| Formula | System | Method | Remark | Result |
|---|---|---|---|---|
| amorphous In-Zn oxide (In:Zn = 5:1) | Zn atom (bonded to 5 O; to 4 O without the defect; 2.80 Å from the defect) at interstitial H (charge -1; as a hydroxyl; nearest metals Zn at 2.5 Å, Zn at 2.6 Å, In at 2.7 Å, In at 2.7 Å and In at 2.8 Å) | r2SCAN meta-GGA | such values missed their lab check; a learned potential made the glass; it may ionize in a larger cell; metals trap two of the electrons, and in HSE06 such forms are almost never as stable as charge +1 | quadrupole coupling C_Q of ⁶⁷Zn 18.9 MHz; field-gradient asymmetry η 0.80 |
| amorphous In-Ga-Zn-O (In:Ga:Zn = 3:2:1) | Zn atom (bonded to 4 O at 1.93 to 1.98 Å), defect-free, quenched sample 6 | r2SCAN with semicore states | such values missed their lab check; a learned potential made the glass | quadrupole coupling C_Q of ⁶⁷Zn -14.1 MHz |
| amorphous In-Zn oxide (In:Zn = 1:3) | Zn atom (bonded to 4 O; 2.92 Å from the defect) at interstitial H (charge -1; as a hydroxyl; nearest metals Zn at 2.5 Å, Zn at 2.6 Å, Zn at 2.7 Å, Zn at 2.7 Å and In at 2.9 Å) | LAK on r2SCAN geometries | such values missed their lab check; a learned potential made the glass; it may ionize in a larger cell; metals trap two of the electrons, and in HSE06 such forms are almost never as stable as charge +1; includes a lasting rearrangement of the glass; the sign means little, as η is near 1 | quadrupole coupling C_Q of ⁶⁷Zn 22.9 MHz |
| amorphous InZnO_x (In/Zn = 2/1) | Zn atom (neighbours O at 1.84, 1.88 and 1.92 Å; nearest metal Zn at 2.71 Å; 2.68 Å from the defect) at an O vacancy (charge +2; the missing O was bonded to 1 In and 3 Zn; nearest metals Zn at 1.8 Å, Zn at 2.0 Å, In at 2.7 Å, Zn at 2.7 Å and In at 3.3 Å) | r2SCAN meta-GGA | such values missed their lab check; a learned potential made the glass | quadrupole coupling C_Q of ⁶⁷Zn 52.9 MHz; field-gradient asymmetry η 0.38 |